Computed values

At the LAK level, the (11-20) surface of CdPbSeTe (P3m1) (9.2 Å film) (remark: doubtful: it includes the strain energy of another functional's geometry) shows a surface energy of 0.17 J/m². According to SevenNet-0 (machine-learned potential), a monoclinic Ge<sub>3</sub>STe<sub>2</sub>(010) slab (Cm, no. 8) (d<sub>slab</sub> = 6.1 Å) has a surface energy of 0.23 J/m². According to TPSS, an aluminum antimonide(110) slab (d<sub>slab</sub> = 8.7 Å) (remark: doubtful: it includes the strain energy of another functional's geometry) has a surface energy of 0.54 J/m². At the MACE-MPA-0 (machine-learned potential) level, a monoclinic Ti<sub>2</sub>GaSeS<sub>2</sub>(100) slab (C2, no. 5) (d<sub>slab</sub> = 10.6 Å) shows a surface energy of -0.03 J/m². At the PBEsol level, a Heusler TiRu<sub>2</sub>Al(110) slab (Fm-3m, no. 225) (d<sub>slab</sub> = 12.8 Å) shows a surface energy of 2.55 J/m². At the PBE level, an orthorhombic Ga<sub>2</sub>AlAs<sub>2</sub>Sb(100) slab (Pmn2<sub>1</sub>, no. 31) (d<sub>slab</sub> = 8.2 Å) (remark: doubtful: it includes the strain energy of another functional's geometry) shows a surface energy of 0.53 J/m². According to r²SCAN, a tetragonal SrCu<sub>2</sub>Sb<sub>2</sub>(100) slab (P4/nmm, no. 129) (d<sub>slab</sub> = 9.2 Å) (remark: doubtful: it includes the strain energy of another functional's geometry) has a surface energy of 0.67 J/m². At the PBEsol level, an orthorhombic CoPt<sub>2</sub>Ni(110) slab (Pmmm, no. 47) (d<sub>slab</sub> = 8.7 Å) (remark: doubtful: it includes the strain energy of another functional's geometry) shows a surface energy of 2.05 J/m². At the rSCAN level, a rhombohedral AlBN<sub>2</sub>(11-20) slab (R3m, no. 160) (d<sub>slab</sub> = 5.7 Å) (remark: doubtful: it includes the strain energy of another functional's geometry) shows a surface energy of 0.84 J/m². According to PBEsol, a monoclinic GaAlO<sub>3</sub>(100) slab (d<sub>slab</sub> = 11.7 Å) has a surface energy of 0.77 J/m². According to PBEsol, a rhombohedral ordered Ga<sub>0.2</sub>Al<sub>0.8</sub>As<sub>0.6</sub>Sb<sub>0.4</sub>(11-20) slab (R3m, no. 160) (d<sub>slab</sub> = 8.3 Å) has a surface energy of 0.62 J/m². At the revPBE+D3(BJ) level, a trigonal AlB<sub>2</sub>N<sub>3</sub>(11-20) slab (P3m1, no. 156) (d<sub>slab</sub> = 8.2 Å) (remark: doubtful: it includes the strain energy of another functional's geometry) shows a surface energy of 2.05 J/m². At the r²SCAN level, an orthorhombic Ba<sub>2</sub>PtH<sub>6</sub>(110) slab (Cmce, no. 64) (d<sub>slab</sub> = 5.4 Å) (remark: doubtful: it includes the strain energy of another functional's geometry) shows a surface energy of 0.54 J/m². According to PBEsol, a tetragonal zirconium germanate(001) slab (I4<sub>1</sub>/a, no. 88) (d<sub>slab</sub> = 10.5 Å) has a surface energy of 1.10 J/m². At the SevenNet-l3i5 (machine-learned potential) level, the (11-20) surface of HfMoCN (P3m1) (7.4 Å film) shows a surface energy of 2.11 J/m². According to optB86b-vdW, an ε-iron monosilicide(001) slab (d<sub>slab</sub> = 8.8 Å) (remark: doubtful: it includes the strain energy of another functional's geometry) has a surface energy of 2.75 J/m².